First-principles data

When intermediate 2 of the Ge(GeH3)(SiH3)(OH)-SiH3 + OH⁻ reaction in water (Ge–Si scission, cluster model of SiGe) (3 further explicit waters, etchant at 1 mol/L, associative path; at this point: with the bond broken and a new group on the center) is calculated with B3LYP-D4/C-PCM, the Ge–Si(leaving group) distance is 4.161 angstrom. When transition state 2 for aqueous-phase rupture of the Ge–Si bond by F⁻ in a Ge(SiH3)3-SiH3 cluster representing SiGe (3 further explicit waters, etchant at 1 mol/L, direct path with no adduct; at this point: Ge-O forms and H transfer) is calculated with B3LYP-D4/C-PCM, the Ge–Si(leaving group) distance is 4.190 angstrom, the abs(ν_imag) is 974 cm^-1, the Ge···O distance for the bond being formed is 2.260 angstrom and the angle between the incoming and leaving groups at the reaction center is 46 °. We ran B3LYP-D4/C-PCM on aqueous GeHF2-SiH3 (before any attack on the bond shown by the dash) and found that its Ge–Si(leaving group) distance is 2.399 angstrom. We ran B3LYP-D4/C-PCM on the second transition state for cleavage of the Ge–Si bond in the SiGe cluster model GeF3-SiH3 by HF2⁻ in water (3 further explicit waters, etchant at 1 mol/L, associative path; at this point: Ge-F forms and H transfer) and found that its Ge–Si(leaving group) distance is 2.386 angstrom, its abs(ν_imag) is 141 cm^-1, its Ge···F distance for the bond being formed is 2.448 angstrom and its angle between the incoming and leaving groups at the reaction center is 74 °. When the first transition state in the aqueous oxidation of the Ge-Si bond of GeH(SiH3)(OH)-SiH3 (a cluster model of SiGe) by H2O2 (3 further explicit waters, etchant at 1 mol/L, multistep oxidation; at this point: Si-O forms and 2 H transfers) is calculated with B3LYP-D4/C-PCM, the Ge–Si(leaving group) distance is 2.408 angstrom and the abs(ν_imag) is 606 cm^-1. When the first intermediate in the aqueous oxidation of the Ge-Si bond of Ge(OSiH3)(SiH3)2-SiH3 (a cluster model of SiGe under its native oxide) by HO2⁻ (3 further explicit waters, etchant at 1 mol/L, multistep oxidation; at this point: adduct) is calculated with B3LYP-D4/C-PCM, the Ge–Si(leaving group) distance is 2.392 angstrom. We ran ωB97X-D3(BJ) on gaseous Ge(SiCl3)Cl3⁺ (doublet, cation of: trichloro(trichlorosilyl)germane) and found that its distance between Ge and Si is 2.653 angstrom, its Ge–Cl distance (center to ligand) is 2.079 angstrom, its angle subtended at Ge by two Cl atoms is 116 ° and its ∠Cl–Ge–Si is 102 °. When the first intermediate in the aqueous cleavage of the Ge-Si bond of Ge(OSiH3)(SiH3)2-SiH3 (a cluster model of SiGe under its native oxide) by F⁻ (3 further explicit waters, etchant at 1 mol/L, associative path; at this point: adduct) is calculated with B3LYP-D4/C-PCM, the Ge–Si(leaving group) distance is 2.384 angstrom, the Ge–F bond distance (new bond) is 2.391 angstrom and the bond angle between the newly attached and departing groups is 80 °. We ran B3LYP-D4/C-PCM on the first intermediate in the aqueous cleavage of the Ge-Si bond of Ge(SiH3)(OH)2-SiH3 (a cluster model of SiGe) by F⁻ (no further explicit waters, etchant at 1 mol/L, associative path; at this point: adduct) and found that its Ge–Si(leaving group) distance is 2.390 angstrom, its Ge–F bond distance (new bond) is 2.112 angstrom and its bond angle between the newly attached and departing groups is 83 °. We ran B3LYP-D4/C-PCM on the intermediate formed during Ge–Si scission of Ge(OH)2F-SiH3 (SiGe model cluster) by OH⁻ in water (3 further explicit waters, etchant at 1 mol/L, associative path; at this point: adduct) and found that its Ge–Si(leaving group) distance is 2.385 angstrom. When the GeH3-SiH3 cluster model of SiGe at the second transition state of Ge–Si bond hydrolysis by liquid water (3 further explicit waters, in pure water, direct path with no adduct; at this point: 2 H transfers) is calculated with B3LYP-D4/C-PCM, the Ge–Si(leaving group) distance is 4.205 angstrom and the abs(ν_imag) is 973 cm^-1. We ran B3LYP-D4/C-PCM on the second transition state in the aqueous oxidation of the Ge-Si bond of GeH2(SiH3)-SiH3 (a cluster model of SiGe) by HO2⁻ (3 further explicit waters, etchant at 1 mol/L, multistep oxidation; at this point: Ge-O forms, Ge-Si breaks and O-O breaks) and found that its Ge–Si(leaving group) distance is 2.594 angstrom, its abs(ν_imag) is 388 cm^-1, its Ge···O distance for the bond being formed is 2.680 angstrom and its angle between the incoming and leaving groups at the reaction center is 39 °. When the second transition state in the aqueous oxidation of the Ge-Si bond of Ge(SiH3)(OH)2-SiH3 (a cluster model of SiGe) by H2O2 (3 further explicit waters, etchant at 1 mol/L, multistep oxidation; at this point: Ge-Si breaks) is calculated with B3LYP-D4/C-PCM, the Ge–Si(leaving group) distance is 2.593 angstrom and the abs(ν_imag) is 81 cm^-1.